Calculated properties

PET-OMAD-S (machine-learned potential) run on monoclinic MoNbW4 (C2/m), (100) surface plane, t_film = 7.8 Å finished: surface energy = 3.60 J/m2
r2SCAN meta-GGA run on delta-chromium, (111) surface plane, t_film = 5.5 Å finished: surface energy = 3.80 J/m2 [expt.: Cr (bcc, Im-3m): mean surface energy = 2.2 J/m²]
BLYP run on ScPtPdIn (F-43m), (110) surface, 9.2 Å film (remark: doubtful: it includes the strain energy of another functional's geometry) finished: surface energy = 0.75 J/m2
r2SCAN meta-GGA run on tetragonal H4Na2Pd (I4/mmm), (101) surface plane, t_film = 12.3 Å finished: surface energy = 0.22 J/m2
r2SCAN+D3(BJ)-ATM run on TiNbWAl (P4mm), (110) surface, 4.6 Å film finished: surface energy = 2.59 J/m2
SevenNet-l3i5 (machine-learned potential) run on trigonal BaCoO8V2 (P-3), (11-20) surface plane, t_film = 7.7 Å finished: surface energy = 0.35 J/m2
r2SCAN meta-GGA run on tetragonal In5NiPd4 (P4/mmm), (110) surface plane, t_film = 9.1 Å finished: surface energy = 0.89 J/m2
MACE-MPA-0 (machine-learned potential) run on hexagonal lutetium oxyselenide (P63/mmc), (11-20) surface plane, t_film = 5.6 Å finished: surface energy = 1.17 J/m2
r2SCAN meta-GGA run on tetragonal zinc selenide (P42/mnm), (101) surface plane, t_film = 10.4 Å finished: surface energy = 0.43 J/m2 [expt.: ZnSe (F-43m): surface energy = 0.6 J/m² ((110) face, fracture energy, fracture experiments)]
PET-OMAD-S (machine-learned potential) run on trigonal Al3CuPt (P3m1), (11-20) surface plane, t_film = 6.3 Å finished: surface energy = 1.30 J/m2
PET-OMat-S (machine-learned potential) run on trigonal Cl6LiRbTe (P312), (11-20) surface plane, t_film = 9.9 Å finished: surface energy = 0.20 J/m2
r2SCAN meta-GGA run on Cr5Ir (P4/mmm), (110) surface, 8.0 Å film (remark: doubtful: it includes the strain energy of another functional's geometry) finished: surface energy = 2.67 J/m2
HSE03 run on cubic GaMnNiRh (F-43m), (110) surface plane, t_film = 8.3 Å (remark: doubtful: it includes the strain energy of another functional's geometry) finished: surface energy = 1.72 J/m2
r2SCAN+SOC run on trigonal C2TiW (P31m), (10-10) surface plane, t_film = 5.9 Å finished: surface energy = 2.33 J/m2
DFT-LDA run on rhombohedral Ir4Ru (R-3m), (10-11) surface plane, t_film = 7.0 Å (remark: doubtful: it includes the strain energy of another functional's geometry) finished: surface energy = 3.76 J/m2
DFT (PBEsol) run on tetragonal BCaNRu (P4/nmm), (100) surface plane, t_film = 7.1 Å finished: surface energy = 1.83 J/m2
r2SCAN meta-GGA run on monoclinic CoNi2Pt3 (C2/m), (010) surface plane, t_film = 8.0 Å (remark: doubtful: it includes the strain energy of another functional's geometry) finished: surface energy = 2.15 J/m2
HSE06 hybrid DFT run on tetragonal AuLaPtSi2 (P4/nmm), (100) surface plane, t_film = 8.6 Å (remark: doubtful: it includes the strain energy of another functional's geometry) finished: surface energy = 1.42 J/m2
PET-OMAD-S (machine-learned potential) run on tetragonal AgCd2GaS4 (I-42m), (100) surface plane, t_film = 5.7 Å finished: surface energy = 0.65 J/m2
HSE06 hybrid DFT run on orthorhombic As2Sc3 (Pnma), (010) surface plane, t_film = 7.7 Å (remark: doubtful: it includes the strain energy of another functional's geometry) finished: surface energy = 1.48 J/m2
DFT (PBEsol) run on cubic AgCuInSc (F-43m), (110) surface plane, t_film = 13.8 Å finished: surface energy = 1.35 J/m2
DFT (PBEsol) run on CoAgAl2 (I-4m2), (100) surface, 7.3 Å film finished: surface energy = 1.71 J/m2
DFT-LDA run on trigonal BiCo2O6 (P-31m), (11-20) surface plane, t_film = 4.9 Å (remark: doubtful: it includes the strain energy of another functional's geometry) finished: surface energy = 1.55 J/m2
HSE06 hybrid DFT run on tetragonal Mo4Si3W (I4/mcm), (101) surface plane, t_film = 10.9 Å (remark: doubtful: it includes the strain energy of another functional's geometry) finished: surface energy = 2.54 J/m2